Within GGA-PBEsol, ordered Hf<sub>0.5</sub>Zr<sub>0.5</sub>O<sub>2</sub> (space group Cmmm) is found to have a structural energy difference relative to the P21 form of 69.35 meV per atom.